Simulation summary

HSE06 on r²SCAN geometries run on amorphous oxide with a metal composition of In:Ga:Zn = 5:1:3, In atom (bonded to 5 O; 3.42 Å from the defect) at an O vacancy (charge +2; the missing O was bonded to 3 In and 1 Ga; nearest metals In at 2.3 Å, In at 2.3 Å, Ga at 2.5 Å, In at 2.6 Å and In at 3.4 Å) (remark: such values missed their lab check, which had only other elements; a learned potential made the glass) finished: C_Q(¹¹⁵In) = -397 MHz
HSE06 on r²SCAN geometries run on glassy In2O3, In atom (bonded to 5 O; 2.33 Å from the defect) at an O vacancy holding one H (charge -1; as H on metal; the missing O was bonded to 3 In; nearest metals In at 1.4 Å, In at 1.9 Å, In at 2.3 Å, In at 3.1 Å and In at 3.8 Å) (remark: such values missed their lab check, which had only other elements; a learned potential made the glass; metals trap two of the electrons, and in HSE06 such forms are almost never as stable as charge +1) finished: C_Q(¹¹⁵In) = -242 MHz
LAK on r²SCAN geometries run on amorphous InGaZnO4 (cooled at 3 K/ps), In atom (bonded to 5 O at 2.05 to 2.35 Å), defect-free, quenched sample 5 (remark: such values missed their lab check, which had only other elements; a learned potential made the glass) finished: C_Q(¹¹⁵In) = -294 MHz
LAK on r²SCAN geometries run on amorphous oxide with a metal composition of In:Ga:Zn = 2:1:1, In atom (bonded to 6 O at 2.12 to 2.48 Å), quenched, defect-free, sample ID 3 (remark: such values missed their lab check, which had only other elements; a learned potential made the glass) finished: C_Q(¹¹⁵In) = 152 MHz
HSE06 on r²SCAN geometries run on In-Ga-O in the amorphous phase (In:Ga at. ratio 3:1), In atom (bonded to 6 O; 2.87 Å from the defect) at interstitial H (charge -1; as a hydroxyl; nearest metals In at 2.6 Å, Ga at 2.8 Å, Ga at 2.8 Å, In at 2.9 Å and Ga at 3.0 Å) (remark: such values missed their lab check, which had only other elements; a learned potential made the glass; it may ionize in a larger cell; metals trap two of the electrons, and in HSE06 such forms are almost never as stable as charge +1) finished: C_Q(¹¹⁵In) = 139 MHz
r²SCAN run on amorphous oxide with a metal composition of In:Ga:Zn = 4:1:1, In atom (bonded to 5 O at 2.00 to 2.25 Å), quenched, defect-free, sample ID 3 (remark: such values missed their lab check, which had only other elements; a learned potential made the glass; the sign means little, as η is near 1) finished: C_Q(¹¹⁵In) = -159 MHz, electric field gradient asymmetry parameter = 0.92
r²SCAN run on amorphous In-Ga-Zn oxide (In:Ga:Zn = 4:2:3), In atom (bonded to 6 O; 3.59 Å from the defect) at interstitial H (charge -1; as H on metal; nearest metals In at 1.8 Å, In at 2.0 Å, Ga at 2.1 Å, In at 2.6 Å and In at 3.5 Å) (remark: such values missed their lab check, which had only other elements; a learned potential made the glass; usually not the lowest form at this charge) finished: C_Q(¹¹⁵In) = 179 MHz, electric field gradient asymmetry parameter = 0.40
LAK on r²SCAN geometries run on amorphous oxide with a metal composition of In:Ga:Zn = 1:2:1, In atom (bonded to 5 O; 2.94 Å from the defect) at an O vacancy (charge +2; the missing O was bonded to 2 In and 1 Ga; nearest metals Ga at 2.0 Å, In at 2.0 Å, In at 2.9 Å, In at 3.4 Å and Ga at 3.5 Å) (remark: such values missed their lab check, which had only other elements; a learned potential made the glass; includes a lasting rearrangement of the glass; the sign means little, as η is near 1) finished: C_Q(¹¹⁵In) = 130 MHz
HSE06 on r²SCAN geometries run on amorphous oxide with a metal composition of In:Ga:Zn = 2:2:1, In atom (bonded to 6 O; to 5 O without the defect; 3.31 Å from the defect) at interstitial H (charge -1; as H on metal; nearest metals In at 1.8 Å, In at 2.0 Å, Ga at 2.8 Å, In at 3.1 Å and Zn at 3.2 Å) (remark: such values missed their lab check, which had only other elements; a learned potential made the glass; usually not the lowest form at this charge) finished: C_Q(¹¹⁵In) = -276 MHz
r²SCAN run on amorphous In-Ga-Zn oxide (In:Ga:Zn = 10:1:1), In atom (bonded to 5 O at 2.14 to 2.21 Å), defect-free, quenched sample 4 (remark: such values missed their lab check, which had only other elements; a learned potential made the glass) finished: C_Q(¹¹⁵In) = 180 MHz, electric field gradient asymmetry parameter = 0.84
HSE06 on r²SCAN geometries run on In-Ga-O in the amorphous phase (In:Ga at. ratio 2:1), In atom (bonded to 5 O; to 6 O without the defect; 2.45 Å from the defect) at an O vacancy (charge 0; the missing O was bonded to 1 In and 2 Ga; nearest metals Ga at 2.0 Å, In at 2.1 Å, Ga at 2.3 Å, In at 2.4 Å and In at 3.2 Å) (remark: such values missed their lab check, which had only other elements; a learned potential made the glass) finished: C_Q(¹¹⁵In) = -232 MHz
LAK on r²SCAN geometries run on amorphous oxide with a metal composition of In:Ga:Zn = 5:1:6, In atom (bonded to 6 O; 2.63 Å from the defect) at interstitial H (charge +1; as a hydroxyl; nearest metals Zn at 2.6 Å, Zn at 2.6 Å, In at 2.6 Å, Zn at 2.8 Å and Zn at 2.8 Å) (remark: such values missed their lab check, which had only other elements; a learned potential made the glass; includes a lasting rearrangement of the glass) finished: C_Q(¹¹⁵In) = 93 MHz